We ran PBEsol on the trigonal In$_{2}$AlN$_{3}$ (10$\bar{1}$0) surface in #164 (13.6 Å thick film) and found that its surface energy γ is 2.09 J/m^2. When monoclinic TaNbV$_{10}$ in #12 is calculated with HSE06, the volume is 14.0 A^3/atom. When Sb at the Co position in B20 cobalt monosilicide in #198 (site fraction 1/16) is calculated with r2SCAN+rVV10, the calculated energy of the lowest unoccupied state relative to the highest occupied state is 0.000 eV. We ran LDA on Al at the Cd position (site 4 of 4) in rhombohedral Cd$_{6}$SeTe$_{5}$ in #146 (site fraction 1/12) and found that its calculated largest gap near E$_{F}$ is 0.368 eV and its calculated energy of the lowest unoccupied state relative to the highest occupied state is 0.000 eV. We ran r2SCAN+D3(BJ) on monoclinic HfMo$_{2}$O$_{8}$ (hafnium molybdate) in #12 and found that its unit-cell edge length a is 9.710 Å, its lattice constant b is 5.975 Å, its lattice constant c is 5.477 Å, its theoretical density is 5.222 g/cm³, its avg. NN distance r$_{NN}$ is 1.787 Å and its average nearest-neighbor distance around Hf (CN = 6) is 2.055 Å. We ran HSE06 on the rhombohedral In$_{3}$Al$_{2}$Sb$_{5}$ (11$\bar{2}$0) surface in #160 (4.5 Å thick film) and found that its calculated bandgap energy is 1.77 eV. We ran PBEsol on the trigonal RbNaPb$_{2}$As$_{2}$ (11$\bar{2}$0) surface in #156 (6.4 Å thick film) and found that its valence band maximum below the vacuum level is 3.55 eV. When rhombohedral Sc$_{3}$S$_{2}$ in #167 is calculated with PBEsol, the volume is 19.3 A^3/atom. When Mn2Rh6B in Fm-3m is calculated with HSE06, the calculated bandgap energy is 0.00 eV. We ran HSE06 on Zn at the Mn position in tetragonal CsMnF$_{4}$ in #85 (site fraction 1/4) and found that its calculated largest gap near E$_{F}$ is 3.619 eV, its calculated energy of the lowest unoccupied state relative to the highest occupied state is 3.619 eV, its cell spin magnetic moment is 11 Bohr magnetons and its largest local spin magnetic moment μ$_{spin}$ is 3.426 Bohr magnetons. We ran PBEsol on the cubic ZrCoNiSn (110) surface in #216 (11.0 Å thick film) and found that its mean density of states in a window of roughly ±0.2 eV centred on E$_{F}$ is 0.779 states/eV per atom. When tetragonal Tl$_{2}$HgSiTe$_{4}$ in #121 is calculated with HSE06, the calculated bandgap energy is 0.69 eV.